{"compound": "stibnite Sb2S3", "space_group": "Pnma", "system": "interstitial Ag", "method": "G0W0 from r²SCAN + r²SCAN+rVV10 relaxation energies", "remark": "a lower state may be missing; less sure for a partly filled d or f shell; not converged with the cell's size; not checked against measurements", "(1−/1+) charge transition level above the VBM [eV]": 1.38}